We ran r2SCAN on a Ga atom (neighbours O at 1.82, 1.86, 1.87 and 1.89 Å; nearest metal In at 2.96 Å; 2.83 Å from the defect) at interstitial H (charge +1; as a hydroxyl; nearest metals In at 2.6 Å, In at 2.6 Å, Ga at 2.8 Å, Zn at 3.4 Å and In at 3.5 Å) in underdense amorphous InGaZnO<sub>4</sub> of density 4.75 g/cm³ (remark: such values missed their lab check; a learned potential made the glass) and found that its quadrupole coupling C_Q of ⁷¹Ga is -20.3 MHz and its field-gradient asymmetry η is 0.80.